DFT results

| Crystal | Space group | Case | Functional | Energy relative to the unstrained structure [meV per atom] | Uniaxial stress σ (positive in tension) [GPa] |
|---|---|---|---|---|---|
| GaAlSb2 | R3m | -4.5% uniaxial strain along [11-20], other dimensions held | GGA-PBEsol | 19.61 | -4.935 |